First-principles data

HSE12s gives the (010) orthorhombic RuTi₃ surface (Cmcm) (4.4 Å film) a vacuum work function of 4.25 eV.
HSE06 gives the (101̄0) hexagonal Sn₂In₃PtY₃ surface (P6̄2m) (13.0 Å film) a vacuum work function of 3.56 eV.
SevenNet-l3i5 (machine-learned potential) predicts that Sn replacing Al in tetragonal AlCd₂LiSe₄ (I4̄) (1 in 5) has a substitution energy E_sub of 1.55 eV.
r²SCAN gives the (010) monoclinic Pt₆Rh₂Ru surface (C2/m) (3.9 Å film) a mean NN distance of 2.604 angstrom, a z_max − z_min of the slab's atomic positions of 2.005 angstrom and a separation of the closest pair of atoms of 2.542 angstrom.
LDA gives a neutral vacancy on the F sublattice (site 5 of 6) in triclinic K₂AsHF₆ (P1) (30-atom cell) (remark: doubtful) a calculated largest energy gap near the Fermi level of 2.271 eV.
r²SCAN predicts that tetragonal NiCs₂Cl₅ (I4mm) has an atomic volume of 33.2 Å^3/atom.
SevenNet-l3i5 (machine-learned potential) gives TiAg4 (I4/m) an atomic volume of 17.6 Å^3/atom.
HSE06 gives a (100)-oriented slab of Sn₄Rh₃ (about 12 Å thick, with Co for the outermost Rh) a calculated energy gap of 0.00 eV.
PBEsol+DMFT predicts that an atomically thin sheet of orthorhombic copper germanate (Pmma) (1 layer) (remark: not the ground state) has a maximum long-time d-shell magnetic moment in the paramagnetic phase of 0.855 μB and a highest instantaneous on-site magnetic moment of the d electrons of 0.940 μB.
PBEsol predicts that the (010) surface of Ag2Al (P21/m) (8.9 Å film) has a vacuum work function of 4.31 eV.
PET-OMAD-S (machine-learned potential) gives Mg3HgSe4 (Cm) an atomic volume of 26.8 Å^3/atom.
r²SCAN gives orthorhombic MnReTa₂ (Pmma) a compression modulus of 273 GPa.